Simulation summary

HfCl2Br2 (No. 13) by rVV10 → E_form -1.9 eV/atom
LaScNi4In2 (No. 187) by PBEsol (remark: without LO-TO splitting) → highest phonon wavenumber at q = 0 (without LO–TO splitting) 246 cm⁻¹
white tin (tin), +1.5% strain applied along the [100] axis by PBEsol → wavenumber of the lowest-lying optical phonon at the Brillouin zone centre (negative if imaginary) 41.67 cm⁻¹
GaRh3 (No. 139) by LDA → cell volume per atom 13 A^3/atom